Ta3N5 in Cmcm, Pd on Ta's site, on the 4c site with 6 N neighbours at a mean 2.08 Å
functional: HSE
closest palladium–nitrogen distance, charge state +3: 2.02 angstrom
Pd off-site displacement, q = +3: 0.96 angstrom
closest palladium–nitrogen distance, charge state +2: 2.02 angstrom
Pd off-site displacement, q = +2: 0.92 angstrom
closest palladium–nitrogen distance, charge state -2: 1.98 angstrom
Pd off-site displacement, q = -2: 0.15 angstrom